SbAsS2I2 [P21/m], 2 + 2 superlattice; PET-OMat-S+D3(BJ) (machine-learned potential); max. Γ phonon freq. (computed cell) 358.2 cm-1